| Formula | Symmetry | Case | Theory | Remark | Result |
|---|---|---|---|---|---|
| PbSi₆C | P4̄2m | - | vdW-DF2 | - | density of states within about 0.2 eV of the Fermi level 0.153 states/eV per atom |
| Cu2Al2S3Te | C2 | +0.75% biaxial strain in the (100) plane | mBJ | - | calculated band gap 1.86 eV |
| Cs2AgPbF6 | Fm-3m | - | hybrid DFT (HSE06) | - | lowest optical phonon at the zone centre (negative if imaginary) 52.50 cm⁻¹ |
| CaIn₂GaAl | I4̄m2 | - | PET-OMAD-S (machine-learned potential) | - | lowest optical phonon at the zone centre (negative if imaginary) -59.14 cm⁻¹ |
| MgZn₅S₄Se₂ | P3m1 | biaxially strained by -1% in the (0001) plane | DFT (r2SCAN) | - | lattice constant a 3.859 Å; lattice constant c 19.36 Å; density 4.239 g/cm³; mean distance to the nearest neighbour 2.362 Å; shortest distance from Se to its first shell of neighbours 2.409 Å; longest distance from Se to its first shell of neighbours 2.474 Å |
| RbAlTe₂ | I4/mcm | - | DFT (r2SCAN) | - | mean electron mass 0.38 electron masses |
| AuAg₂In | I4̄m2 | - | PET-OMat-S (machine-learned potential) | - | elastic constant C44 28.61 GPa; Poisson's ratio (Hill average) 0.424; longitudinal speed of sound in a polycrystal 3.001 km/s; transverse speed of sound in a polycrystal 1.091 km/s; elastic Debye temperature 138.5 K |
| MgAl₂GeN₄ | I4̄2m | - | DFT (PBEsol) | - | static permittivity 8.7 |
| Pb2ZnSnSe4 | P2/m | - | DFT (PBEsol) | - | density of states within about 0.2 eV of the Fermi level 0.099 states/eV per atom; shear modulus (Hill average) 23.34 GPa; Young's modulus (Hill average) 61.73 GPa; Poisson's ratio (Hill average) 0.322; longitudinal speed of sound in a polycrystal 3.438 km/s; transverse speed of sound in a polycrystal 1.761 km/s |
| Nb₄V₂CN₅ | P3m1 | - | hybrid DFT (HSE06) | doubtful: it includes the strain energy of another functional's geometry | energy of formation -1.06 eV per atom |
| Ti6AlSi | P-6m2 | - | DFT (PBEsol) | - | elastic constant C33 256.2 GPa; elastic constant C44 63.61 GPa; Poisson's ratio (Hill average) 0.378 |
| CaIn2S3O | Cm | - | DD-r2SCANH | - | calculated smallest direct gap 3.152 eV |